Within DFT (LDA), GeS [R3m] (+1.5% biaxial strain in the (0001) plane) is found to have a perpendicular strain ε_⊥ along the (0001) normal of -1.615 %.